DFT results

gaseous Hf(NMe2)4, name: tetrakis(dimethylamido)hafnium (TDMAH) | B2GP-PLYP-D3(BJ)//ωB97X-D3(BJ) (remark: not checked against measurements; the ion is at best metastable) | adiabatic electron affinity: -0.73 eV | anion vertical detachment energy: 0.36 eV
gaseous SnMe(iPr), name: isopropyl(methyl)tin | ωB97M-V//ωB97X-D3(BJ) (remark: not checked against measurements) | adiabatic electron affinity: 0.84 eV